DFT results

| Compound | Space group | Method | Result |
|---|---|---|---|
| LaSr2NaSe4 | P2/m | r2SCAN+rVV10 | hole mass (at 5° from [101]) 0.90 m_e; hole mass (along b) 1.4 m_e; hole mass (at 5° from [10−1]) 1.9 m_e |
| ZnRh2Mg3 | Cmmm | DFT (r2SCAN) | volume 15 Å³ per atom |
| Bi2InTi8 | C2/m | DFT (r2SCAN) | mean Bader charge (Ti) 0.50 e; mean Bader charge (In) -1.21 e; mean Bader charge (Bi) -1.41 e |
| C10H13CuN3O7 | P-1 | r2SCAN+rVV10 shifted to the HSE06 gap | refractive index at long wavelengths 1.73; electronic permittivity 2.98; refractive index at 589 nm 1.77; birefringence at long wavelengths 0.391; birefringence at 589 nm 0.444; Abbe number 23 |
| Mg2SrP2 | P-3m1 | DFT (r2SCAN) | distance to the next valence band 0.00 eV |
| AlCuNi6 | P4/mmm | DFT (r2SCAN) | mean interband ε2 from 800 to 2500 nm 50 |
| Co2(SO4)3 | R-3c | r2SCAN+U | hole mass (in the ab plane) 1.7 m_e; hole mass (along c) 20 m_e |
| AgAc4O7 | C2/m | DFT (r2SCAN) | wavelength (dip in reflectance) 740 nm; reflectance (dip in reflectance) 11 % |
| AgCuRh | P4/nmm | DFT (r2SCAN) | volume 14 Å³ per atom |
| In2BeBr4 | P21/m | r2SCAN+rVV10 shifted to the HSE06 gap | refractive index at long wavelengths 2.18; electronic permittivity 4.74; refractive index at 589 nm 2.30; birefringence at long wavelengths 0.045; birefringence at 589 nm 0.048; Abbe number 13 |
| PtCo2Te4 | Fd-3m | DFT (r2SCAN) | states at Fermi level with spin-orbit coupling 0.31 per eV per atom |
| MoNb2Ti3B4 | Amm2 | DFT (r2SCAN) | interband ε2 (0.5 eV) 58; interband ε2 (0.75 eV) 37; interband ε2 (1 eV) 29; interband ε2 (1.25 eV) 23; interband ε2 (1.5 eV) 24; interband ε2 (2 eV) 26 |
| MoNb2Ta | F-43m | DFT (r2SCAN) | electrons per atom (filled shells, Ta 5d) 3.9; band centre from the Fermi level (filled shells, Ta 5d) -1.80 eV; electrons per atom (filled shells, Nb 4d) 4.3; band centre from the Fermi level (filled shells, Nb 4d) -1.79 eV; electrons per atom (filled shells, Mo 4d) 5.3; band centre from the Fermi level (filled shells, Mo 4d) -1.89 eV |
| AuAsTe2 | P2 | r2SCAN+rVV10 shifted to the HSE06 gap | calculated onset above band gap 0.21 eV; onset of direct absorption at 10 per μm 1.51 eV; direct absorption at 589 nm 37 per μm; efficiency of an ideal solar cell 0.5 μm thick by direct absorption 24.6 % |
| Pt6MnTi | P63/mmc | DFT (r2SCAN) | mean Bader charge (Ti) 1.69 e; mean Bader charge (Mn) 1.13 e; mean Bader charge (Pt) -0.47 e |
| AlGa2MnS6 | C2/c | DFT (r2SCAN) | mean electron mass 1.20 electron masses |